DFT results

Ga₃AlN₄ (Cm), -1% biaxial strain in the (010) plane by SevenNet-l3i5 (machine-learned potential) => E(ε) − E(0) 2.493 meV per atom, mean in-plane stress σ_∥ (positive = tensile) -3.501 GPa